Calculated properties

LaH2Cl, neutral lanthanum vacancy (VLa) in a sheet, periodic cell with 72 atoms; WC; cell spin magnetic moment: 1 μB; highest spin magnetic moment among all atomic sites: 0.179 μB
rhombohedral Cd2Zn2S3Se in R3m, rhombohedral, antimony-on-cadmium substitution (SbCd) (site 1 of 2), on 1 of 8 sublattice sites; r²SCAN+rVV10; cell spin magnetic moment: 0.926 μB; highest spin magnetic moment among all atomic sites: 0.276 μB
Tl2ZrBr6 in R-3, Cd substituting for Tl, 1 in 8; PBEsol+SOC; cell spin magnetic moment: 0.994 μB; highest spin magnetic moment among all atomic sites: 0.257 μB; magnitude of the largest atomic orbital magnetic moment: 0.003 μB
cubic RbNiF3, neutral rubidium self-interstitial (Rb_{i}), periodic cell with 30 atoms; SOGGA11 (remark: doubtful); cell spin magnetic moment: 0.001 μB; highest spin magnetic moment among all atomic sites: 1.453 μB
tetragonal Sr5O4 in I4/m, tetragonal, tungsten-on-strontium substitution (WSr) (5-fold site), on 1 of 20 sublattice sites; r²SCAN; cell spin magnetic moment: 3.997 μB
α-PbO2-type SnO2 in Pbcn, orthorhombic, calcium-on-tin substitution (CaSn), on 1 of 8 sublattice sites; r²SCAN; cell spin magnetic moment: 2 μB; highest spin magnetic moment among all atomic sites: 0.554 μB
rhombohedral Ag2PbSnCl6 in R3, rhombohedral, zinc-on-silver substitution (ZnAg) (site 2 of 2), 25% Zn doping; DFT-LDA (remark: doubtful); cell spin magnetic moment: 0.340 μB; highest spin magnetic moment among all atomic sites: 0.058 μB
chalcopyrite AgAlSe2 in I-42d, tetragonal, titanium-on-aluminum substitution (TiAl), on 1 of 10 sublattice sites; GGA-PBEsol; cell spin magnetic moment: 0.986 μB; highest spin magnetic moment among all atomic sites: 0.776 μB
monoclinic EuI2, sulfur-on-iodine substitution (SI) (4-fold site), on 1 of 16 sublattice sites; GGA-PBEsol; cell spin magnetic moment: 55 μB; highest spin magnetic moment among all atomic sites: 6.867 μB
RuFeTe4 in P2/m, neutral Ru vacancy, 24-atom cell; HSE (remark: doubtful); cell spin magnetic moment: 0.250 μB; highest spin magnetic moment among all atomic sites: 0.104 μB
monoclinic SrZnC2N4 in P21/m, monoclinic, sulfur-on-nitrogen substitution (SN) (site 2 of 3), on 1 of 16 sublattice sites; GGA-PBEsol; cell spin magnetic moment: 1 μB; highest spin magnetic moment among all atomic sites: 0.170 μB
trigonal Pb3Sn3S4Se2 in P3m1, trigonal, neutral lead-on-selenium antisite defect (PbSe) (next to 6 Sn), periodic cell with 36 atoms; N12 (remark: doubtful); cell spin magnetic moment: 0.436 μB; highest spin magnetic moment among all atomic sites: 0.043 μB
monoclinic WCl3Br in C2/m, monoclinic, selenium-on-bromine substitution (SeBr), on 1 of 6 sublattice sites; rVV10 (remark: doubtful); cell spin magnetic moment: 0.166 μB; highest spin magnetic moment among all atomic sites: 0.021 μB
In3GaSe3S, Zn substituting for Ga in a sheet, 1 in 4; r²SCAN; cell spin magnetic moment: 1 μB; highest spin magnetic moment among all atomic sites: 0.136 μB
orthorhombic MgGeN2 in Pna21, orthorhombic, cadmium-on-germanium substitution (CdGe), on 1 of 8 sublattice sites; DFT-LDA; cell spin magnetic moment: 2 μB; highest spin magnetic moment among all atomic sites: 0.444 μB
trigonal Ga7AlSe7S in P3m1, trigonal, germanium-on-gallium substitution (GeGa) (site 4 of 7), on 1 of 21 sublattice sites; r²SCAN+rVV10 (remark: doubtful); cell spin magnetic moment: 0.250 μB; highest spin magnetic moment among all atomic sites: 0.042 μB
orthorhombic CaGeO3 perovskite, arsenic-on-oxygen substitution (AsO) (5-fold site), on 1 of 24 sublattice sites; r²SCAN+rVV10; cell spin magnetic moment: 1 μB; highest spin magnetic moment among all atomic sites: 0.365 μB
monoclinic CaO2 in C2/c, monoclinic, yttrium-on-calcium substitution (YCa), 12.5% Y doping; BLYP; cell spin magnetic moment: 1 μB; highest spin magnetic moment among all atomic sites: 0.235 μB
orthorhombic ZnSeO3 in Pnma, orthorhombic, phosphorus-on-oxygen substitution (PO) (1-fold site), 8.33% P doping; BEEF-vdW; cell spin magnetic moment: 1 μB; highest spin magnetic moment among all atomic sites: 0.353 μB
trirutile Ta2VO6, hafnium-on-vanadium substitution (Hf_{V}), on 1 of 4 sublattice sites; r²SCAN (remark: not the ground state; doubtful); cell spin magnetic moment: 11 μB
Mn3ZnF8 in C222, neutral F vacancy (site 3 of 3), 36-atom cell; PBEsol+U (remark: not the ground state); cell spin magnetic moment: 44 μB; highest spin magnetic moment among all atomic sites: 4.718 μB
AlN in Fm-3m, Cl substituting for N, 3.7% Cl; r²SCAN; cell spin magnetic moment: 2 μB; highest spin magnetic moment among all atomic sites: 0.262 μB
Al4PAsSb2 in Amm2, neutral Al-on-Sb antisite, 48-atom cell; r²SCAN; cell spin magnetic moment: 2 μB; highest spin magnetic moment among all atomic sites: 0.164 μB
hexagonal FrMnBr3 in P63/mmc, hexagonal, sulfur-on-bromine substitution (SBr), on 1 of 18 sublattice sites; GGA-PBEsol (remark: not the ground state); cell spin magnetic moment: 29 μB; highest spin magnetic moment among all atomic sites: 4.450 μB
RuAgF6 in R-3, neutral Ru vacancy, 32-atom cell; GGA-PBEsol; cell spin magnetic moment: 8 μB; highest spin magnetic moment among all atomic sites: 1.915 μB
orthorhombic Ga2Al3PAs4 in Imm2, orthorhombic, neutral aluminum-on-arsenic antisite defect (AlAs) (site 2 of 4), periodic cell with 30 atoms; r²SCAN (remark: doubtful: the moment doesn't fit the electron count, so bands are partly filled on this k-mesh); cell spin magnetic moment: 0.931 μB; highest spin magnetic moment among all atomic sites: 0.136 μB
triclinic CuCo2As2O8 in P-1, triclinic, antimony-on-arsenic substitution (SbAs), on 1 of 8 sublattice sites; r²SCAN (remark: doubtful); cell spin magnetic moment: 28 μB
L12 MnPt3 in Pm-3m, Zn substituting for Pt, 1 in 24; HSE (remark: doubtful); cell spin magnetic moment: 38.47 μB
sphalerite ZnSe, platinum-on-zinc substitution (PtZn), on 1 of 16 sublattice sites; r²SCAN; cell spin magnetic moment: 2 μB; highest spin magnetic moment among all atomic sites: 0.832 μB
rhombohedral Sr4N2HBr in R-3m, rhombohedral, neutral strontium vacancy (VSr) (3-fold site), periodic cell with 32 atoms; Hartree-Fock; cell spin magnetic moment: 2 μB; highest spin magnetic moment among all atomic sites: 0.833 μB
trigonal ZrTi2SnS8 in P3m1, trigonal, neutral tin-on-sulfur antisite defect (SnS) (site 1 of 8), periodic cell with 36 atoms; r²SCAN+D3(BJ); cell spin magnetic moment: 3.974 μB; highest spin magnetic moment among all atomic sites: 0.580 μB
monoclinic RbC3O3 in C2/m, monoclinic, neutral rubidium vacancy (VRb), periodic cell with 28 atoms; HLE17; cell spin magnetic moment: 0.999 μB; highest spin magnetic moment among all atomic sites: 0.110 μB